Computed values

clean (0001) facet of Ru, bis(ethylcyclopentadienyl)ruthenium adsorbed on a full inhibitor layer of benzoic acid (bound by PhCOOH → C7H5O2* + ½ H2; 1.9 per nm²), cell footprint 1.57 nm² | r²SCAN+rVV10 | shortest H–O distance between the molecule and an inhibitor (H in the molecule, O in the inhibitor): 2.28 Å | height of the precursor Ru atom above the topmost heavy atom of the undisturbed layer: 4.1 Å | Q_Bader(adsorbate): 0.02 e